Computed values

[r2SCAN] Y2CoZnC (P4/mmm): Y 4d PDOS per atom integrated over occupied states = 2.3, occupied Y 4d band center relative to the Fermi level = -2.31 eV, Co 3d PDOS per atom integrated over occupied states = 7.7, occupied Co 3d band center relative to the Fermi level = -2.54 eV, Zn 3d PDOS per atom integrated over occupied states = 9.9, occupied Zn 3d band center relative to the Fermi level = -7.40 eV
[r2SCAN+rVV10] CdTe (Pmmn): Cd 4d PDOS per atom integrated over occupied states = 10, normalized first moment of the occupied Cd 4d projected density of states about the VBM = -8.46 eV, Te 5s PDOS per atom integrated over occupied states = 1.9, normalized first moment of the occupied Te 5s projected density of states about the VBM = -10.73 eV, Te 5p PDOS per atom integrated over occupied states = 5.0, normalized first moment of the occupied Te 5p projected density of states about the VBM = -1.99 eV
[r2SCAN] Mn3Fe (Pmmm): Mn 3d PDOS per atom integrated over occupied states = 5.7, occupied Mn 3d band center relative to the Fermi level = -2.93 eV, Fe 3d PDOS per atom integrated over occupied states = 6.8, occupied Fe 3d band center relative to the Fermi level = -2.16 eV
[r2SCAN] ZrTi3Mo2 (P4/mmm): Zr 4d PDOS per atom integrated over occupied states = 3.2, occupied Zr 4d band center relative to the Fermi level = -1.35 eV, Ti 3d PDOS per atom integrated over occupied states = 2.8, occupied Ti 3d band center relative to the Fermi level = -1.39 eV, Mo 4d PDOS per atom integrated over occupied states = 5.5, occupied Mo 4d band center relative to the Fermi level = -1.72 eV
[r2SCAN] Sc4Zr2S9 (P-3c1): Sc 3d PDOS per atom integrated over occupied states = 1.6, Zr 4d PDOS per atom integrated over occupied states = 2.7, S 3p PDOS per atom integrated over occupied states = 4.8, occupied S 3p band center relative to the Fermi level = -4.08 eV
[r2SCAN] LaNiRh2Ga4 (R-3m): Rh 4d PDOS per atom integrated over occupied states = 8.4, occupied Rh 4d band center relative to the Fermi level = -2.81 eV, Ga 4s PDOS per atom integrated over occupied states = 1.1, occupied Ga 4s band center relative to the Fermi level = -7.07 eV, Ga 4p PDOS per atom integrated over occupied states = 2.1, occupied Ga 4p band center relative to the Fermi level = -3.62 eV
[r2SCAN] LaPt4In4 (P6_3/mmc): In 5s PDOS per atom integrated over occupied states = 1.1, occupied In 5s band center relative to the Fermi level = -6.14 eV, In 5p PDOS per atom integrated over occupied states = 2.0, occupied In 5p band center relative to the Fermi level = -3.74 eV
[r2SCAN] HfZr2Ir (I-42m): Hf 5d PDOS per atom integrated over occupied states = 3.0, occupied Hf 5d band center relative to the Fermi level = -1.82 eV, Zr 4d PDOS per atom integrated over occupied states = 3.1, occupied Zr 4d band center relative to the Fermi level = -1.82 eV, Ir 5d PDOS per atom integrated over occupied states = 7.9, occupied Ir 5d band center relative to the Fermi level = -3.38 eV
[r2SCAN] ScPdPtAg (Pmmm): Ag 4d PDOS per atom integrated over occupied states = 9.7, occupied Ag 4d band center relative to the Fermi level = -5.68 eV
[r2SCAN+rVV10] ordered Ga0.75Al0.25Sb (P-43m): Sb 5p PDOS per atom integrated over occupied states = 3.4, normalized first moment of the occupied Sb 5p projected density of states about the VBM = -2.91 eV
[r2SCAN+U] KSrMoF6 (P-31c): K 3p PDOS per atom integrated over occupied states = 6.0, normalized first moment of the occupied K 3p projected density of states about the VBM = -11.84 eV, Mo 4d PDOS per atom integrated over occupied states = 3.8, normalized first moment of the occupied Mo 4d projected density of states about the VBM = -2.36 eV, F 2p PDOS per atom integrated over occupied states = 5.7, normalized first moment of the occupied F 2p projected density of states about the VBM = -4.05 eV
[r2SCAN+rVV10] Rb2PdP2 (Cmcm): Rb 4p PDOS per atom integrated over occupied states = 6.0, normalized first moment of the occupied Rb 4p projected density of states about the VBM = -12.16 eV, Pd 4d PDOS per atom integrated over occupied states = 9.2, normalized first moment of the occupied Pd 4d projected density of states about the VBM = -2.70 eV, P 3p PDOS per atom integrated over occupied states = 3.9, normalized first moment of the occupied P 3p projected density of states about the VBM = -2.75 eV
[r2SCAN] Y4AgSeS2 (P2/m): S 3p PDOS per atom integrated over occupied states = 4.6, occupied S 3p band center relative to the Fermi level = -5.33 eV
[r2SCAN+U] Cs4Ag3NpBr12 (Im-3m): Cs 5p PDOS per atom integrated over occupied states = 6.0, occupied Cs 5p band center relative to the Fermi level = -7.71 eV, Ag 4d PDOS per atom integrated over occupied states = 9.8, occupied Ag 4d band center relative to the Fermi level = -2.95 eV, Np 6d PDOS per atom integrated over occupied states = 2.3, Np 5f PDOS per atom integrated over occupied states = 3.9
[r2SCAN+rVV10] K2PtCl4 (P4/mmm): K 3p PDOS per atom integrated over occupied states = 6.0, normalized first moment of the occupied K 3p projected density of states about the VBM = -12.41 eV, Pt 5d PDOS per atom integrated over occupied states = 8.6, normalized first moment of the occupied Pt 5d projected density of states about the VBM = -1.58 eV, Cl 3p PDOS per atom integrated over occupied states = 5.5, normalized first moment of the occupied Cl 3p projected density of states about the VBM = -2.87 eV
[r2SCAN] Y4PdSn8 (Pmm2): Sn 5p PDOS per atom integrated over occupied states = 2.7, occupied Sn 5p band center relative to the Fermi level = -2.73 eV